Simulation summary

Q: What does DFT (PBEsol) give for orthorhombic SnV₃C₂Ge₂ (space group Pmm2)?
A: The V/N is 16.7 A^3/atom.

Q: What does DFT-LDA give for monoclinic Pt₂Te₂SeS (space group Pm) (remark: doubtful: it relaxed to a cell whose proportions differ from the given one's by over 8%)?
A: The ΔE_f is -0.39 eV atom⁻¹.

Task: estimate the r2SCAN meta-GGA result for orthorhombic Ga₂Te₃ (gallium sesquitelluride) (space group Imm2) (remark: doubtful: two programs disagree under PBEsol).
Answer: Tr(κ_L)/3 at room temperature 4.350 W/mK and mean κ_lat of the monoisotopic crystal at room temperature 4.451 W/mK
Experiment gives Ga2Te3 (α, F-43m) a thermal conductivity of 0.47 W/(m K) (300 K).

Task: estimate the HSE06 hybrid DFT result for tetragonal Zr₃Mn₂Pd (space group P4/mmm).
Answer: calculated bandgap energy 0.00 eV

Task: estimate the r2SCAN meta-GGA result for tetragonal CaZnAsF (space group P4/nmm).
Answer: effective mass of electrons 0.24 mₑ

Q: What does DFT (PBEsol) give for MgBeZn4Te6 (space group P3m1)?
A: The lowest q = 0 optical phonon frequency ν_opt (minus sign if imaginary) is 23.93 cm-1, the orientationally averaged electronic relative permittivity ε_r,∞ is 8.170, the Tr(κ_L)/3 at room temperature is 9.952 W/mK, the in-plane (⊥ c) lattice thermal conductivity at room temperature is 11.45 W/mK, the mean κ_lat of the monoisotopic crystal at room temperature is 10.32 W/mK and the static refractive index n(0) averaged over directions is 2.858.

Task: estimate the DFT (PBEsol) result for NiAuPb2 (space group P-3m1).
Answer: incompressibility 84 GPa

Q: What does SevenNet-l3i5 (machine-learned potential) give for ScAgCuSn (space group F-43m)?
A: The V/N is 18.5 A^3/atom.

Q: What does DFT (PBEsol) give for orthorhombic Pb₂HgS₃ (space group Cmcm)?
A: The ΔE_f is -0.39 eV atom⁻¹.

Q: What does DFT-LDA give for tetragonal YScSb₂O₈ (space group I4̄m2)?
A: The V/N is 13.4 A^3/atom.

Q: What does DFT-LDA give for hexagonal SiGe (space group P6̄m2) (remark: doubtful: the gap is so narrow that the bands may be crossed or inverted)?
A: The calculated minimum direct band gap is 0.376 eV.

Q: What does DFT-LDA give for MgRh2Al (space group P4/mmm)?
A: The density of states within about 0.2 eV of the Fermi energy is 0.295 states/eV per atom and the mean Fermi speed is 7.302 10⁵ m/s.

Task: estimate the PET-OMat-S (machine-learned potential) result for monoclinic CoAg₄Sn (space group C2/m) (remark: without LO-TO splitting).
Answer: highest-frequency Γ mode without LO–TO splitting 173 cm-1

Task: estimate the MACE-MPA-0 (machine-learned potential) result for Cs4KClI4 (space group Immm).
Answer: ΔE_f -1.73 eV atom⁻¹

Task: estimate the TM result for tetragonal AgZn₂AlS₄ (space group I4̄2m) (remark: doubtful: it includes the strain energy of another functional's geometry).
Answer: ΔE_f -0.74 eV atom⁻¹

Task: estimate the DFT-LDA result for tetragonal Rh₃Si (space group I4/mcm) (remark: doubtful: it includes the strain energy of another functional's geometry).
Answer: ΔE_f -0.53 eV atom⁻¹